Computed values

[r2SCAN+rVV10 with HSE06 band edges] ZnF2(101) [P42/mnm]/LiRhO2(10-14) [R-3m]: valence offset (film less substrate) = -3.52 eV, conduction offset (film less substrate) = -0.750 eV
[r2SCAN+rVV10 with HSE06 band edges] InAs(110) [F-43m]/BaCu2Se2(001) [Pnma]: valence offset (film less substrate) = 0.333 eV, conduction offset (film less substrate) = -1.07 eV
[r2SCAN with HSE06 band edges] Ba3Pt on top of amorphous Al2O3 (remark: a learned potential made the glass; doubtful): hole barrier = 5.12 eV
[r2SCAN+rVV10] film of Si2N2O(110) [Cmc21] on C(110) [Fd-3m], fit 2: shortest distance across = 1.39 Å
[r2SCAN+rVV10] film of GaAs(110) [F-43m] on InP(110) [F-43m]: work of separation = 1.69 J/m², shortest distance across = 2.37 Å, interface dipole = 0.0699 eV
[r2SCAN+rVV10] Pm-3m CsCl(110) on Ia-3 La2O3(110): work of separation = 0.763 J/m², shortest distance across = 2.92 Å, interface dipole = 0.327 eV
[DFT-r2SCAN] Hf2InBiO8 in P2: net magnetic moment = 0.00 μB per atom
[r2SCAN+rVV10 with HSE06 band edges] BaS(100) [Fm-3m]/RbN3(001) [I4/mcm]: valence offset (film less substrate) = 2.31 eV, conduction offset (film less substrate) = -0.188 eV
[r2SCAN+rVV10] Pnma GeSe(001) on Cmce BaSiN2(010): work of separation = 0.307 J/m², shortest distance across = 3.28 Å, interface dipole = 1.80 eV
[r2SCAN+rVV10] Ta(110) coating on rock salt-type HfN(001): work of separation = 3.31 J/m², work of adhesion (at most twice the metal's surface energy) = 3.31 J/m², contact angle = 81.0 degrees, spacing = 2.23 Å
[r2SCAN+rVV10 with HSE06 band edges] NbS2/GaTe monolayer junction (remark: this method failed a lab check: a barrier's change between two contacts, against spectra): electron barrier = 1.76 eV, hole barrier = 0.362 eV
[r2SCAN+rVV10] Fm-3m MgS(100) on I-42m Zr3GeO8(001): work of separation = 1.53 J/m², shortest distance across = 2.00 Å, interface dipole = -0.536 eV